When tetragonal Hf5Bi4 (No. 87) (biaxial ε_∥ = +1.6%, (001) plane) is calculated with r²SCAN, the density of electronic states g(E) within roughly 0.2 eV on either side of the Fermi level is 0.843 states/eV per atom and the average of the two in-plane principal stresses (tension taken as positive) is 1.519 GPa. When rhombohedral Na2FeRuSe6 (No. 148) is calculated with GGA-PBEsol, the density of electronic states g(E) within roughly 0.2 eV on either side of the Fermi level is 0.737 states/eV per atom, the spin polarisation of the electronic states near the Fermi level is 7.39 % and the highest spin magnetic moment among all atomic sites is 2.032 μ_B. When tetragonal Cd2Sn2SeS3 (No. 139) is calculated with mTASK, the density of electronic states g(E) within roughly 0.2 eV on either side of the Fermi level is 0.109 states/eV per atom. We ran v2-sregTM on monoclinic Ca2IrZnO6 (No. 12) and found that its density of electronic states g(E) within roughly 0.2 eV on either side of the Fermi level is 0.115 states/eV per atom, its spin polarisation of the electronic states near the Fermi level is -33.53 % and its highest spin magnetic moment among all atomic sites is 1.553 μ_B. When tetragonal Cu2Al3 (No. 139) is calculated with r²SCAN, the density of electronic states g(E) within roughly 0.2 eV on either side of the Fermi level is 0.329 states/eV per atom. When monoclinic Mo2Cr2C3 (No. 12) (+0.75% uniaxial deformation along [010]) is calculated with OFR2, the density of electronic states g(E) within roughly 0.2 eV on either side of the Fermi level is 0.700 states/eV per atom. We ran AM05 on tetragonal LaAu2Li2 (No. 139) and found that its density of electronic states g(E) within roughly 0.2 eV on either side of the Fermi level is 0.467 states/eV per atom. When A15 Cr3Rh (Pm-3n) (-0.5% biaxial strain in the (001) plane) is calculated with r²SCAN+SOC, the density of electronic states g(E) within roughly 0.2 eV on either side of the Fermi level is 1.476 states/eV per atom, the strain energy E_s is 1.024 meV/atom and the average of the two in-plane principal stresses (tension taken as positive) is -2.705 GPa. We ran rSCAN on hexagonal CeRhIn (No. 189) (biaxial ε_∥ = +1.5%, (0001) plane) and found that its density of electronic states g(E) within roughly 0.2 eV on either side of the Fermi level is 1.332 states/eV per atom. We ran DFT-LDA on orthorhombic BaSr2Cu4 (No. 71) and found that its density of electronic states g(E) within roughly 0.2 eV on either side of the Fermi level is 0.522 states/eV per atom. When orthorhombic NiCu2 (No. 63) is calculated with AM05, the density of electronic states g(E) within roughly 0.2 eV on either side of the Fermi level is 0.484 states/eV per atom. We ran GGA-PBEsol on orthorhombic RuGe (No. 62) and found that its density of electronic states g(E) within roughly 0.2 eV on either side of the Fermi level is 0.787 states/eV per atom, its arithmetic mean of the Voigt and Reuss shear moduli is 83.26 GPa, its Young's modulus E in the Hill approximation is 220.6 GPa, its total-energy difference E − E_P213 is 67.81 meV/atom, its Poisson's ratio from the Hill-averaged bulk and shear moduli is 0.325 and its aggregate compressional wave velocity V_P is 5.674 km s⁻¹. We ran TM on trigonal Ge3SSe3Te2 (No. 156) and found that its density of electronic states g(E) within roughly 0.2 eV on either side of the Fermi level is 0.456 states/eV per atom. We ran MS-PBEl on D0a NbPt3 (biaxial ε_∥ = -1%, (001) plane) and found that its density of electronic states g(E) within roughly 0.2 eV on either side of the Fermi level is 0.612 states/eV per atom. We ran GGA-PBEsol on hexagonal Ti2Sn (No. 194) (biaxial ε_∥ = -2.4%, (10-10) plane) and found that its density of electronic states g(E) within roughly 0.2 eV on either side of the Fermi level is 0.596 states/eV per atom, its strain energy E_s is 16.25 meV/atom and its average of the two in-plane principal stresses (tension taken as positive) is -6.314 GPa. We ran v2-sregTM on kotulskite (PdTe) (No. 194) (under +2.25% shear between [1-100] and [0001]) and found that its density of electronic states g(E) within roughly 0.2 eV on either side of the Fermi level is 0.494 states/eV per atom and its mean carrier speed at the Fermi energy is 5.690 10⁵ m/s. We ran GGA-PBEsol on tetragonal Ni3Co4 (No. 139) and found that its density of electronic states g(E) within roughly 0.2 eV on either side of the Fermi level is 1.369 states/eV per atom, its spin polarisation of the electronic states near the Fermi level is -77.79 % and its highest spin magnetic moment among all atomic sites is 1.703 μ_B. When rhombohedral AgCu2Al4 (No. 166) (at p = 8 GPa) is calculated with GGA-PBEsol, the density of electronic states g(E) within roughly 0.2 eV on either side of the Fermi level is 0.274 states/eV per atom. When trigonal MoPd3Si5 (No. 156) is calculated with GGA-PBEsol, the density of electronic states g(E) within roughly 0.2 eV on either side of the Fermi level is 0.465 states/eV per atom, the arithmetic mean of the Voigt and Reuss shear moduli is 20.68 GPa, the Young's modulus E in the Hill approximation is 59.31 GPa, the C11 is 177.2 GPa, the C12 is 129.7 GPa and the C13 is 130.8 GPa. We ran r²SCAN on trigonal In3Ag2Co2Sb3 (No. 156) (same cell size and shape as In3Cu2Co2Sb3) and found that its density of electronic states g(E) within roughly 0.2 eV on either side of the Fermi level is 0.413 states/eV per atom, its arithmetic mean of the Voigt and Reuss shear moduli is 35.15 GPa, its Young's modulus E in the Hill approximation is 96.48 GPa, its C11 is 163.3 GPa, its C12 is 119.3 GPa and its C13 is 96.63 GPa. When tetragonal Ta3TiMo2Pt2 (No. 107) is calculated with r²SCAN, the density of electronic states g(E) within roughly 0.2 eV on either side of the Fermi level is 0.708 states/eV per atom. When Mg6CdAl (P4/mmm) is calculated with mBEEF, the density of electronic states g(E) within roughly 0.2 eV on either side of the Fermi level is 0.370 states/eV per atom. When hexagonal Pd6Ge2Si (No. 189) is calculated with rMS-RPBEl, the density of electronic states g(E) within roughly 0.2 eV on either side of the Fermi level is 0.245 states/eV per atom. When A15 V3Au (-1% uniaxial deformation along [001]) is calculated with AM05, the density of electronic states g(E) within roughly 0.2 eV on either side of the Fermi level is 1.789 states/eV per atom.